formula & symmetry & system & method & r2SCAN Boltzmann-transport lattice thermal conductivity κ$_l$ along the best-conducting direction at room temperature [W/(m·K)] & Tr(κ$_L$)/3 of the isotopically pure material at room temperature (BTE, r2SCAN functional) [W/(m·K)] & r2SCAN BTE 4ph share of heat-carrying phonon scattering at room temperature [%] & cutoff MFP giving half of the total lattice thermal conductivity at room temperature by the BTE with the r2SCAN meta-GGA [nm] \\
\hline
hexagonal O2 S1 Y2 & P6$_3$/mmc, no. 194 & temperature: 300 & r²SCAN & 15.08 & 13.02 & 3 & 35.3 \\